Computed values

With HSE06, we obtain for Rb3MoO4 in Pmn21 a computed electronic band gap of 1.68 eV.

Calculations on orthorhombic Ge7Ir2La3 in Cmmm with r2SCAN yield a mean imaginary part of the interband dielectric function from 800 to 2500 nm of 31.

With r2SCAN, we obtain for orthorhombic LaMgY2 in Immm a shear modulus G of 22.7 GPa, a tensile modulus of 56.3 GPa, a Poisson's ratio of 0.24, a volumetric mass density of 4.40 g/cm3, a bulk modulus −V(∂P/∂V) of 36.0 GPa and a universal anisotropy of 1.5.

With r2SCAN+rVV10 shifted to the HSE06 gap, we obtain for orthorhombic CsErHgS3 in Cmcm a long-wavelength refractive index of 2.28, an optical dielectric constant of 5.19, a RI at 589 nm of 2.40, a birefringence in the long-wavelength limit of 0.196, a Δn(589 nm) of 0.241 and a νd of 14.

With r2SCAN+U, we obtain for monoclinic FeNa4O6Pt in C2 a N(EF) of 0.49 per eV per atom.

With r2SCAN, we obtain for BiRh3Te5 in P2/m a N(EF) of 0.55 per eV per atom.

Calculations on tetragonal CoPt9Zn2 in P4/mmm with r2SCAN yield a magnitude of CQ(Zn) of 0.289 MHz and a highest nuclear quadrupole resonance frequency of zinc of 0.087 MHz.

Calculations on monoclinic PdTe4Zr2 in C2/m with r2SCAN+rVV10 yield a minimum palladium–tellurium bond distance d_min of 2.81 Å and a minimum zirconium–tellurium bond distance d_min of 2.89 Å.

With r2SCAN+U, we obtain for orthorhombic F4NiSr in Cmcm a m*_DOS (electrons) of 10 mₑ, a 300 K effective density of conduction-band states NC of 8.4e+20 cm⁻³, a ΔE to next CB (same spin) of 0.00 eV, a m*_DOS,h of 40 mₑ, an effective density of states in the valence band at 300 K of 6.3e+21 cm⁻³ and a spacing between the uppermost valence band and the next one of like spin of 0.00 eV.

With r2SCAN, we obtain for Mg5RhAu2In2 in P4/mbm a computed band gap including spin-orbit coupling of 0.00 eV.

Calculations on KUO2S in P4mm with r2SCAN yield a potassium electric field gradient (Vzz) of 3.12 ×10²¹ V/m², a ηQ(K) of 0.00, a magnitude of CQ(K) of 4.54 MHz, a highest nuclear quadrupole resonance frequency of potassium of 2.27 MHz, an oxygen electric field gradient (Vzz) of -2.24 ×10²¹ V/m² and a ηQ(O) of 0.61.

With r2SCAN+rVV10, we obtain for NbCl4 in C2/m a conduction-band effective mass at 17° from the normal to the (001) plane of 1.9 mₑ, an electron m* (∥ b) of 2.6 mₑ and an electron effective mass at 17° from the a axis of 6.0 mₑ.